{"formula": "NiB", "sg": "Cmcm", "xc": "PBEsol+DMFT", "largest long-lived d-shell local moment in the paramagnetic state [μ_B]": 0.030, "largest instantaneous d-shell moment m_inst [μ_B]": 1.054, "quasiparticle mass enhancement": 1.167}